a 5-atom Au cluster on monolayer MoS2 (lowest heaped or upright form) was studied in r2SCAN+rVV10, where its closest Au···Au contact within the cluster equals 2.63 angstrom, its shortest interatomic distance to S in the surface equals 2.32 angstrom, its Q_Bader of the cluster equals 0.09 e, its net Hirshfeld spin moment of the cluster equals 0.3 μ_B and its binding energy of the cluster to the surface, relative to the free cluster in the same frozen geometry (positive if bound) equals 2.49 eV.
Within r²SCAN, an O atom (bonded to 3 Ga and 1 Zn; 3.21 Å from the defect) at an O vacancy (charge 0; the missing O was bonded to 1 Ga and 3 Zn; nearest metals Ga at 1.6 Å, Zn at 1.8 Å, Zn at 1.8 Å, Zn at 3.1 Å and Ga at 3.4 Å) in InGaZnO4 (amorphous, quench rate = 3 K/ps) (remark: such values missed their lab check; a learned potential made the glass) is found to have a ¹⁷O quadrupole coupling C_Q (eQV_zz/h) of -3.80 MHz and an electric-field-gradient (EFG) asymmetry η of 0.30.
Li substituting for Rh at the unstable stacking fault for 1/6[11-2] slip on (111) in elemental rhodium (Rh) in Fm-3m, No. 225 was studied in RPBE on r2SCAN geometries (remark: not checked against measurements), where its E_seg at the site nearest the fault plane, negative for binding equals -0.110 eV.
gaseous AsH3 (name: arsine) was studied in binary-encounter-Bethe (BEB) theory on Hartree-Fock orbitals with an ωB97M-V threshold (remark: not checked against measurements), where its total ionisation cross section σ_ion for 12 eV electrons equals 0.297 Å², its total ionisation cross section σ_ion for 15 eV electrons equals 1.10 Å², its total ionisation cross section σ_ion for 20 eV electrons equals 2.54 Å², its total ionisation cross section σ_ion for 30 eV electrons equals 4.22 Å², its total ionisation cross section σ_ion for 50 eV electrons equals 5.22 Å² and its total ionisation cross section σ_ion for 70 eV electrons equals 5.19 Å².
Within CCSD(T)//ωB97X-D3(BJ), gaseous AlMe2(NMe2) (name: (dimethylamido)dimethylaluminium) (remark: not checked against measurements; the ion is at best metastable) is found to have an adiabatic electron affinity EA_ad of -0.18 eV and a VDE (anion) of 0.46 eV.
Within scalar-relativistic r2SCAN, a single gas-phase pair of neutral Sr and Tc atoms (lowest electronic state found, unrestricted calculation) is found to have a number of spin-up minus spin-down electrons with the atoms 0.3 Å apart of 1, a number of spin-up minus spin-down electrons with the atoms 0.4 Å apart of 1, a number of spin-up minus spin-down electrons with the atoms 0.45 Å apart of 1, a number of spin-up minus spin-down electrons with the atoms 0.5 Å apart of 1, a number of spin-up minus spin-down electrons with the atoms 0.6 Å apart of 1 and a number of spin-up minus spin-down electrons with the atoms 0.7 Å apart of 1.
a 6-atom Sb cluster on bare GaN(10-10) (lowest form found, unreacted with the surface) was studied in GGA-PBEsol (remark: the same calculation in r2SCAN+rVV10 missed its lab check; a larger cell may hold a lower, longer shape), where its per-atom dissociation energy of the supported cluster into isolated adatoms equals 1.06 eV, its energy to remove one atom from the cluster as an isolated adatom equals 0.82 eV, its average binding energy per atom of the supported cluster, free-atom reference (positive = bound) equals 3.48 eV, its splitting energy into 4-atom + 2-atom adsorbed clusters equals 0.31 eV and its splitting energy into 3-atom + 3-atom adsorbed clusters equals 1.63 eV.
A C atom (in C2H3O2; bonded to 2 O and C) of reacted acetic acid (split into C2H3O2 (on Si) and H (on O)) on dehydrated amorphous SiO2 with strained, exposed Si sites and 1.4 free OH/nm² (surface coverage 0.69 nm⁻²) was studied in r2SCAN ΔSCF on r2SCAN+rVV10 geometries (remark: its lab check passed, but had no case like this; one small patch, and a learned potential made the glass; the surface is metastable, as it has a lower form; other products may be lower; less sure, as electrons probably drifted into a level that the hole pulls down), where its C 1s core ionization energy (relative to the vacuum level of the surface with no adsorbate, calibrated using one experimental peak) equals 295.20 eV.